Calculated properties

Si (silicon) in Fd-3m, Ti_i at the Lomer dislocation, Burgers vector 1/2⟨110⟩, line along ⟨110⟩, glide plane (001), core structure: 5/7 ring, one defect per 15.4 Å of line by HSE06 on r2SCAN geometries (remark: the same calculation in r2SCAN missed its lab check; the clean core has a lower form, which was corrected for; the crystal between the cell's cores is strongly sheared) => binding energy to the dislocation (positive if they attract, charge +1) 0.23 eV, binding energy to the dislocation (positive if they attract, charge 0) 0.70 eV
cyclo[CH2CH2CH2CH2CHCH] adsorbed on Ir(111) by rev-vdW-DF2 => zero-point energy change on adsorption -0.06 eV, net Bader charge on the adsorbate -0.09 e, work function change on adsorption (one adsorbate per 1.03 nm²) -1.01 eV, highest harmonic wavenumber of the adsorbate 2971 cm-1
substitutional N at a top-layer Si site of the Si-terminated tetragonal WSi2(112) surface, N does not stay on-site when relaxed by RPBE on rescaled rev-vdW-DF2 geometries (remark: the same calculation in rev-vdW-DF2 missed its lab check on pure metals) => substitution energy (N taken from gaseous NH3 minus 3/2 H2, Si returned to solid Si) 1.58 eV, segregation energy (from the like site 4.4 Å deep, negative if this site is favored) -2.82 eV
interstitial O in amorphous In-Ga oxide (In:Ga = 3:1), at a site where it rests at charge 0 as a peroxide ion, with O bonded to In at 2.12 Å, In at 2.13 Å, In at 2.63 Å, and O bonded to In at 2.16 Å, In at 2.41 Å, In at 2.54 Å by DD-PBE0 (remark: a learned potential made the glass; not checked against measurements, and a related check on crystals missed; one site in one model) => transition level below conduction band (0/-2) 0.84 eV, transition level above valence band (0/-2) 2.11 eV
amorphous SiO2 on an amorphous InGaZnO4 substrate, O atom (bonded to 1 H at 1.02 Å, 1 Si at 1.67 Å and 1 In at 2.14 Å; bonded to the added H; 1.3 Å into the amorphous SiO2 from the interface) at an O vacancy with added 2 H (charge +4; 0.8 Å into the amorphous SiO2 from the interface) in a stack by HSE (remark: one small model of the interface; includes a wider rearrangement of the stack; the passivant doesn't stay bonded at the defect) => intrinsic-atomic-orbital (IAO) charge of O (ground state) -0.77 e
C2H4 adsorbed on Si-terminated C49-TiSi2(021) (axes a < c < b) by detailed balance with unit sticking on RPBE//rev-vdW-DF2 (remark: the same calculation in rev-vdW-DF2 missed its lab check on binding energies) => log10 of the desorption rate constant in s⁻¹ (200 °C) 11.9, log10 of the desorption rate constant in s⁻¹ (300 °C) 12.7, log10 of the desorption rate constant in s⁻¹ (400 °C) 13.3
wurtzite cadmium selenide, substitutional F on the Se site (FSe), using elemental reference phases for the atomic chemical potentials by r2SCAN+rVV10 with HSE06 band edges (remark: not checked against measurements) => formation energy with Fermi level in mid gap -1.66 eV, most stable charge with Fermi level in mid gap 1 e
hexagonal wurtzite Al0.67Sc0.33N(0001) slab between the Ti-terminated (111) surfaces of two TiN electrodes shorted together, 8 cation planes thick, ordered alloy with zigzag chains of the rarer cation, rock-salt TiN strained to fit the film, single domain, with 1/3 N added for each outermost cation at its top interface, polarized toward the top interface by spin-polarized r2SCAN+rVV10 on geometries relaxed without spin (remark: the same calculation in HSE06 missed its lab check; the electrode is strained by up to 5.6%) => electron barrier (interface that the polarization points away from) 0.67 eV, electron barrier (interface that the polarization points toward) 1.62 eV, hole barrier (interface that the polarization points away from) 2.70 eV, hole barrier (interface that the polarization points toward) 1.74 eV
amorphous indium-zinc oxide (1:3 In:Zn), In atom (neighbours O at 2.09, 2.13, 2.19, 2.20 and 2.28 Å; H at 2.00 Å; nearest metal Zn at 2.82 Å; 2.0 Å from the defect) at interstitial H (charge -1; as H on metal; nearest metals In at 2.0 Å, In at 2.1 Å, Zn at 2.4 Å, Zn at 2.6 Å and Zn at 2.7 Å) by HSE06 on r2SCAN geometries (remark: such values missed their lab check, which had only other elements; a learned potential made the glass; usually not the lowest form at this charge) => quadrupole coupling C_Q of ¹¹⁵In 128 MHz, field-gradient asymmetry η 0.64
gas-phase ion-pair process e⁻ + CH2FCH2 → CH2F⁺ + CH2⁻ + e⁻, parent molecule: 2-fluoroethyl radical by r2SCAN-D4//ωB97X-D3(BJ) (remark: not checked against measurements) => thermochemical threshold energy at 0 K 12.79 eV
a 3-atom Ir cluster on Ag(111), lowest flat-lying form by r2SCAN+rVV10 => shortest Ir-Ir distance within the cluster 2.43 Å, shortest distance to a surface Ag atom 2.63 Å, net Bader charge on the cluster -0.50 e, net Hirshfeld spin moment on the cluster 2.7 μB, adhesion energy against the free cluster frozen in this shape (positive if bound) 6.36 eV
C in place of one Pd atom in the top plane of the Pd(100) surface, C relaxes off the site by RPBE on rescaled rev-vdW-DF2 geometries (remark: the same calculation in rev-vdW-DF2 missed its lab check on pure metals) => substitution energy (C taken from gaseous CH4 minus 2 H2, Pd returned to solid Pd) 1.95 eV, segregation energy (from the like site 3.9 Å deep, negative if this site is favored) -0.57 eV
amorphous HfO2 with 1.7 Cl per nm² put in place of OH, relative to a starting surface with 6.7 OH per nm², reaction OH(surface) + 1/2 Cl2(g) → Cl(surface) + 1/2 O2(g) + 1/2 H2(g), 1.20 nm² surface cell by HSE06//r2SCAN+rVV10 (remark: not checked against measurements; a rebuilt layer, which a real surface needn't reach; one patch of a glass that a learned potential made) => mean reaction energy (from zero up to this coverage) 1.13 eV
a free-standing (01-11) film of 4 cation layers cut from hexagonal (P-3m1) La2O3, indexed on a 3.9 × 3.9 × 6.1 Å cell, bare by HSE06 on r2SCAN+rVV10 geometries (remark: not checked against measurements; the k-mesh can miss a band edge) => electron affinity (from the bulk band edge, mean of both faces) 0.39 eV
gaseous Mo(O)EtCl⁻, rearranged, anion of: chloro(ethyl)oxomolybdenum by ωB97M-V//ωB97X-D3(BJ) => ground-state spin multiplicity 2
Ni3Sn in Pmmn, r2SCAN-relaxed structure, a < c < b by GGA-PBEsol => ballistic conductance per area (across the (111) plane) 0.755 ×10¹⁵ S/m²
amorphous gallium-zinc oxide (2:1 Ga:Zn), O atom (bonded to 2 Ga and 1 Zn; 3.43 Å from the defect) at an O vacancy holding one H (charge -1; as H on metal; the missing O was bonded to 3 Ga; nearest metals Ga at 1.9 Å, Ga at 1.9 Å, Ga at 2.3 Å, Zn at 3.2 Å and Ga at 3.3 Å) by r²SCAN (remark: not checked against measurements; a learned potential made the glass; metals trap two of the electrons, and in HSE06 such forms are almost never as stable as charge +1; without the cell's charged background, about 0.2 eV higher per unit of positive charge; with the core hole its sign may differ) => initial-state O 1s binding-energy shift (relative to its element's mean in the defect-free film) -0.03 eV, initial-state O 1s binding-energy shift (relative to the same atom without the defect) -0.08 eV
bare (0001) face of ruthenium, reaction Ru(tmm)(CO)3 → Ru(tmm)(CO)2* + CO* (Ru(tmm)(CO)3 = tricarbonyl(trimethylenemethane)ruthenium) at a full inhibitor layer of iodoethane (bound by EtI → C2H4* + I* + ½ H2; 2.5 per nm²), in-plane cell area 1.57 nm², pressure of the gas 10 Pa by transition-state theory on optB88-vdW//r2SCAN+rVV10 (remark: not checked against measurements; from a constrained structure, not a true saddle; the inhibitors move aside, over an unknown barrier; the top may be a constrained point on the way into the layer; with estimated vibrations) => log10 of the net rate per site in s⁻¹, ignoring competing reactions (150 °C) -6.4, log10 of the net rate per site in s⁻¹, ignoring competing reactions (250 °C) -5.8, log10 of the net rate per site in s⁻¹, ignoring competing reactions (350 °C) -7.0
HfN (hafnium nitride) in Fm-3m, Ru diffusing by the vacancy mechanism, replacing hafnium, with a hafnium-site vacancy as its partner by optB86b-vdW on r2SCAN geometries (remark: not checked against measurements) => solute-vacancy binding energy (positive if they attract) -0.01 eV
3C-silicon carbide, substitutional Ge on the C site (GeC), defect density 1e20 cm-3, +2 charge state, 2 unpaired spins, electron-phonon scattering not included by r2SCAN + T-matrix and Boltzmann transport (remark: this method missed its lab check on dopants that give free carriers; the defect's scattering is probably a little low; leaves out scattering by the defect's spin or reorientation; rough, as its electronic state depends on the k-points) => mean phonon-defect scattering rate (2 THz) 0.76 ns⁻¹, mean phonon-defect scattering rate (3 THz) 6.6 ns⁻¹, mean phonon-defect scattering rate (4 THz) 93 ns⁻¹, mean phonon-defect scattering rate (6 THz) 170 ns⁻¹, mean phonon-defect scattering rate (8 THz) 180 ns⁻¹, mean phonon-defect scattering rate (12 THz) 130 ns⁻¹
zinc-blende ZnSe, substitutional Mg on the Zn site (MgZn) by r²SCAN => Bader charge of the Mg atom (defect charge 0) 1.64 e
displacement of H2O from neutral [YF3(H2O)4] by F⁻ in water to give the [YF4(H2O)3]⁻ anion by DLPNO-CCSD(T)/CBS//B3LYP-D4 plus ωB97M-V/SMD solvation with no outer waters (remark: the same calculation in ωB97M-V/SMD missed its lab check; the method's mean absolute error on like measurements is 9.5 log units) => log10 of the binding constant at 25 °C 11.8
gaseous GeMe2(OMe), name: methoxodimethylgermanium by ωB97X-D3(BJ) => Hirshfeld charge on the Ge atom 0.34 e, least positive Hirshfeld charge on one methyl ligand -0.08 e, most positive Hirshfeld charge on one methyl ligand -0.06 e, Hirshfeld charge on the methoxo ligand -0.20 e, Hirshfeld spin population on the Ge atom 0.68, lowest Hirshfeld spin population on one methyl ligand 0.10
gaseous MoCp2Me2, name: bis(cyclopentadienyl)dimethylmolybdenum by binary-encounter-Bethe (BEB) theory on Hartree-Fock orbitals with an ωB97M-V threshold (remark: not checked against measurements; Hartree-Fock's electronic state may differ from DFT's) => peak total electron-impact ionization cross section 34.1 Å², electron energy at the peak of the ionization cross section 72 eV